Calculated properties

We ran r2SCAN+U+rVV10 on Co2NpBr8 (space group C2/m) and found that its effective electron mass at 8° to the a direction is 13 mₑ, its electron mass 8° off the ab-plane normal is 18 mₑ and its me*[010] is 34 mₑ.

We ran r2SCAN meta-GGA on CoNiIr (space group C2/m) and found that its magnetic polarization J is 1.13 T and its degree of spin polarisation at the Fermi energy is -51 %.

We ran r2SCAN meta-GGA on V2NiRh (space group P4/mmm) and found that its reflectivity for light of wavelength 450 nm is 61 %, its reflectivity for light of wavelength 550 nm is 65 %, its reflectivity for light of wavelength 633 nm is 67 % and its reflectivity for light of wavelength 650 nm is 67 %.

We ran r2SCAN meta-GGA on PtCu2Zn (space group Pmmn) and found that its mean Bader charge on platinum atoms is -0.84 e, its mean Bader charge on copper atoms is 0.17 e and its mean Bader charge on zinc atoms is 0.51 e.

When NbVO4 (space group I41/a) is calculated with r2SCAN + SOC, the orbital contribution to the Nb magnetic moment with spins oriented along the c axis is -0.002 μ_B, the orbital contribution to the V magnetic moment with spins oriented along the c axis is -0.028 μ_B, the m_orb(Nb) for M ∥ a is -0.002 μ_B and the m_orb(V) for M ∥ a is -0.033 μ_B.

We ran r2SCAN+U on AuCrO2 (space group R-3m) and found that its nearest-neighbour Cr–O distance is 2.00 angstrom and its nearest-neighbour Au–O distance is 2.08 angstrom.

We ran r2SCAN meta-GGA on TiRhPtCu (space group Pmmm) and found that its average Bader volume of Ti is 8.9 Å3, its average Bader volume of Rh is 16.4 Å3, its average Bader volume of Pt is 18.8 Å3 and its average Bader volume of Cu is 11.1 Å3.

We ran r2SCAN+U on V3Sb(PO4)4 (space group Pm) and found that its electron DOS mass mde is 5.1 mₑ, its effective density of states for electrons at T = 300 K is 2.9e+20 cm^-3, its separation between the lowest conduction band and the next one of the same spin is 0.02 eV, its energy distance to the bottom of the conduction band of opposite spin is 1.21 eV, its mh* is 11 mₑ and its m*_DOS,h is 6.6 mₑ.

When Na3Bi3USe8 (space group R-3m) is calculated with r2SCAN+rVV10, the selenium 4p occupation number per atom is 4.7 and the selenium 4p band centre (filled states only, valence band top at zero) is -2.45 eV.

When Mg6Ir5Zn (space group Cmmm) is calculated with r2SCAN meta-GGA, the lightness in the CIE L*a*b* color space is 84, the CIELAB a* is 0.00, the b* coordinate in CIELAB colour space is 5 and the CIELAB chroma C* is 5.

When Y2InS (space group R-3m) is calculated with r2SCAN+rVV10, the formation energy is -1.44 eV atom⁻¹.

We ran r2SCAN+U+rVV10 on RbMnSbI6 (space group P312) and found that its unsigned on-site spin magnetic moment (Mn, w/ SOC) is 4.62 μ_B.

When ScIr2In (space group P4/mmm) is calculated with r2SCAN meta-GGA, the formation energy is -0.73 eV atom⁻¹.

When C6H10CuLi2O11 (space group P-1) is calculated with r2SCAN+rVV10, the electron DOS mass mde is 15 mₑ, the effective density of states for electrons at T = 300 K is 1.5e+21 cm^-3, the separation between the lowest conduction band and the next one of the same spin is 0.00 eV, the energy distance to the bottom of the conduction band of opposite spin is 2.38 eV, the mh* is 49 mₑ and the m*_DOS,h is 19 mₑ.

We ran r2SCAN meta-GGA on Co4As3P (space group Pm) and found that its DOS(EF) is 0.33 per eV per atom.

When Cs2NaSbBr6 (space group Fm-3m) is calculated with r2SCAN+rVV10, the energy separation between the two highest valence bands is 0.74 eV.